{"compound": "rhombohedral ZnAl", "space_group": "R3̄m", "method": "LDA", "electronic DOS in a window of about ±0.2 eV centered on the Fermi energy [states/eV per atom]": 0.328}
{"compound": "AuAs", "space_group": "P4/nmm", "system": "on the lattice of InAs", "method": "rev-vdW-DF2", "electronic DOS in a window of about ±0.2 eV centered on the Fermi energy [states/eV per atom]": 0.754, "mean Fermi speed [10⁵ m/s]": 4.742}
{"compound": "tetragonal ZnPbAs₂", "space_group": "I4̄2d", "method": "HSE06", "electronic DOS in a window of about ±0.2 eV centered on the Fermi energy [states/eV per atom]": 0.010}
{"compound": "tetragonal TiTaSi", "space_group": "P4/nmm", "method": "HSE06", "electronic DOS in a window of about ±0.2 eV centered on the Fermi energy [states/eV per atom]": 0.458}